DFT results

| compound | case | theory | remark | result |
|---|---|---|---|---|
| bare W(110) | reaction [C5H14NSi]* + Si(OH)(OtBu)3 → OH* + [C5H14NSi]Si(OtBu)3* (Si(OH)(OtBu)3 = tris(tert-butoxy)(hydroxy)silane) at a full inhibitor layer of (dimethylamino)trimethylsilane (bound by SiMe3(NMe2) → SiC5H14N* + ½ H2; 2.0 per nm²), 1.48 nm² cell | optB88-vdW//r²SCAN+rVV10 | not checked against measurements; from a constrained structure, not a true saddle | transition-state energy relative to the separated reactants 3.45 eV; E_a from the adsorbed state 4.57 eV |
| bare cubic TaN(100), distorted | reaction MoO2(acac)2 → C10H13MoO6* + H* (by C-H scission, on the surface's metal atoms; MoO2(acac)2 = bis(acetylacetonato)dioxomolybdenum), 1.54 nm² cell | optB88-vdW//r²SCAN+rVV10 | not checked against measurements; a structure isn't fully relaxed; its electronic state is in doubt; other bonds change too; the ideal slab's distortion is peculiar to this cell | energy change of reaction from isolated reactants to adsorbed products -7.41 eV |
| methylated a-SiO₂ (SiOCH model) with 2.8 Si-CH₃ and 1.4 OH per nm² | reaction O-H* + SiH(NMe2)3 → O-SiH(NMe2)2* + HNMe2 (SiH(NMe2)3 = tris(dimethylamino)silane) at a full inhibitor layer of (dimethylamino)trimethylsilane (bound by SiMe3(NMe2) + H* → SiC3H9* + C2H7N; 0.7 per nm²), 1.45 nm² cell, gas at 10 Pa | transition-state theory on ωB97M-V//r²SCAN+rVV10 | not checked against measurements; one patch of a glass that a learned potential made; the slab may have a lower form; with estimated vibrations | log10 of the site-normalised net rate (s⁻¹) at 150 °C, parallel reactions not considered -18.5; log10 of the site-normalised net rate (s⁻¹) at 250 °C, parallel reactions not considered -15.5; log10 of the site-normalised net rate (s⁻¹) at 350 °C, parallel reactions not considered -13.6 |
| Ru(0001) surface covered by a quarter monolayer of oxygen on hcp sites in a (2×2) pattern | reaction Ru(EtCp)2 → C14H17Ru* + H* (by C-H scission, on the surface's metal atoms; Ru(EtCp)2 = bis(ethylcyclopentadienyl)ruthenium) at a full inhibitor layer of (dimethylamino)trimethylsilane (bound by SiMe3(NMe2) → SiC3H9* + C2H6N*; 1.1 per nm²), 1.76 nm² cell, gas at 10 Pa | transition-state theory on rev-vdW-DF2//r²SCAN+rVV10 | not checked against measurements; the inhibitors move aside, over an unknown barrier; with estimated vibrations | activation energy for reaction out of the adsorbed state from the Arrhenius equation at 250 °C 1.08 eV; log10 of the surface reaction rate constant relative to the adsorbed state, k in s⁻¹, T = 250 °C 3.7; log10 k_r (reverse reaction, k_r in s⁻¹) at 250 °C 5.6; log10 of the reaction probability per impingement at T = 250 °C -7.7 |
| Cu2O(100) with 5.6 bridging OH per nm² (a model of copper's native oxide), carrying the product of Mo(cht)(CO)3 → Mo(cht)(CO)2* + CO | reaction Mo(cht)(CO)2* + H2 → Mo(cht)(CO)(H2)* + CO, 1.43 nm² cell | optB88-vdW//r²SCAN+rVV10 | not checked against measurements; an unconfirmed saddle | transition-state energy relative to the separated reactants 1.17 eV |
| clean Pt(111) surface | reaction Hf(NMe2)4 → C8H23HfN4* + H* (by C-H scission; Hf(NMe2)4 = tetrakis(dimethylamido)hafnium) at a full inhibitor layer of acetic acid (bound by AcOH → C2H3O2* + ½ H2; 7.2 per nm²), 1.67 nm² cell | optB88-vdW//r²SCAN+rVV10 | not checked against measurements; an inhibitor lifts off the surface, over an unknown barrier; an unconfirmed saddle; includes a rearrangement of the surface; the inhibitors move aside, over an unknown barrier | transition-state energy relative to the separated reactants 0.06 eV; E_a from the adsorbed state 0.79 eV; ΔE_TS = E_TS(with inhibitor) − E_TS(without inhibitor), best site on each surface 2.97 eV |
| TiN(111), with a full layer of O in the places of the next N, and H on one O in three, carrying the product of O-H* + Ru(dmbd)(CO)3 → O-Ru(CO)3(dmbd·H)* | H2 adsorbed, 0.93 nm² cell | rev-vdW-DF2//r²SCAN+rVV10 | not checked against measurements; includes a rearrangement of the surface | E_ads of the molecule (negative = bound) -0.25 eV |
| clean Cu(111) surface | reaction HfCp(NMe2)3 → Hf(C5H5)(NMe2)2* + NMe2* (HfCp(NMe2)3 = (cyclopentadienyl)tris(dimethylamido)hafnium) at a full inhibitor layer of thiophene (bound by thiophene → C4H3S* + ½ H2; 4.7 per nm²), 1.48 nm² cell | rev-vdW-DF2//r²SCAN+rVV10 | not checked against measurements; from a constrained structure, not a true saddle; the inhibitors move aside, over an unknown barrier | transition-state energy relative to the separated reactants 3.11 eV; E_a from the adsorbed state 3.67 eV; ΔE_TS = E_TS(with inhibitor) − E_TS(without inhibitor), best site on each surface 3.31 eV |